Calculated properties

crystal & symmetry & case & theory & result \\
\hline
Pt2Mo-type Ni$_{2}$V & - & - & r2SCAN with the RPA's correction & mean energy of a vacancy set including the random-phase approximation correction 1.93 eV \\
monoclinic Cd$_{2}$Ge$_{2}$AsP$_{3}$ & C2 & Mg in an interstitial position (Mg$_{i}$) & r2SCAN, against HSE06's band edges & donor ionization energy 0.22 eV; trap depth of the deepest defect level, relative to the nearest band edge 0.22 eV \\